Calculated properties

compound  space group  case  functional  remark  result
tetragonal Co<sub>4</sub>Pd  I4/mmm, No. 139  -0.75% biaxial strain in the (100) plane  MEAM (force field)  -  energy relative to the unstrained cell 1.619 meV/atom; mean in-plane stress, positive in tension -2.942 GPa
triclinic C<sub>20</sub>H<sub>13</sub>Br<sub>2</sub>P  P-1, No. 2  -  HSE06+D3  -  calculated band gap 3.87 eV
monoclinic Ir<sub>2</sub>SnPb<sub>7</sub>  Cm, No. 8  -  GGA-PBEsol  -  density of states within about 0.2 eV of the Fermi level 0.427 states/eV per atom
hexagonal MoCo<sub>7</sub>  P-6m2, No. 187  -  TM  doubtful: it includes the strain energy of another functional's geometry  formation energy 0.06 eV/atom
orthorhombic Ti<sub>2</sub>MoGe<sub>6</sub>  C222, No. 21  -0.5% biaxial strain in the (001) plane  r²SCAN  -  longest distance from Mo to its first shell of neighbours 2.820 Å; strain normal to the (001) plane 0.165 %
PbFCl-type GdOCl  -  -  B3LYP  -  magnetic moment 2.33 μB/atom
trigonal Sr<sub>3</sub>MgFe<sub>2</sub>O<sub>9</sub>  P-3m1, No. 164  -  LAK  -  calculated smallest direct gap 0.935 eV
orthorhombic ordered MgHfSb<sub>0.5</sub>As<sub>0.5</sub>  Cmcm, No. 63  -  r²SCAN  -  lattice constant a 5.990 Å; lattice constant b 14.43 Å; lattice constant c 5.987 Å; density 7.732 g/cm³; mean distance to the nearest neighbour 2.821 Å; shortest distance from Mg to its first shell of neighbours 2.782 Å
trigonal Ca<sub>3</sub>MgFe<sub>2</sub>O<sub>9</sub>  P-3m1, No. 164  -  HSE  -  calculated smallest direct gap 1.919 eV; largest spin moment on one atom 2.682 μB
trigonal ordered Ga<sub>0.875</sub>Al<sub>0.125</sub>Te<sub>0.375</sub>Se<sub>0.625</sub>  P3m1, No. 156  -1.5% biaxial strain in the (0001) plane  rev-vdW-DF2  -  hole mass (harmonic mean over directions) 0.286 m_e; energy relative to the unstrained cell 4.025 meV/atom; mean in-plane stress, positive in tension -1.540 GPa
hexagonal Zr<sub>4</sub>PbC<sub>2</sub>Se  P-6m2, No. 187  on the lattice of Zr4SnC2Se  HSE  -  calculated band gap 0.00 eV
orthorhombic ordered Ta<sub>0.6</sub>Nb<sub>0.4</sub>C  Immm, No. 71  +2.25% biaxial strain in the (010) plane  r²SCAN  -  density of states within about 0.2 eV of the Fermi level 0.344 states/eV per atom; energy relative to the unstrained cell 27.14 meV/atom; mean in-plane stress, positive in tension 16.14 GPa
triclinic ordered Mg<sub>0.2</sub>Cd<sub>0.4</sub>Zn<sub>0.4</sub>O  P1, No. 1  -2% biaxial strain in the (001) plane  r²SCAN  -  longest distance from Zn to its first shell of neighbours 2.001 Å; strain normal to the (001) plane 3.346 %
monoclinic Mg<sub>2</sub>Cd<sub>3</sub>ZnS<sub>6</sub>  P2/m, No. 10  -3% uniaxial strain along [001], other dimensions held  PET-OMat-S (machine-learned potential)  -  energy relative to the unstrained cell 5.759 meV/atom; uniaxial stress, positive in tension -3.096 GPa
tetragonal Gd<sub>4</sub>BiSbC<sub>4</sub>  P4/mmm, No. 123  -  GGA-PBEsol  -  volume 19.8 Å³/atom
monoclinic Hf<sub>2</sub>CN  C2/m, No. 12  -  WC  -  density of states within about 0.2 eV of the Fermi level 0.228 states/eV per atom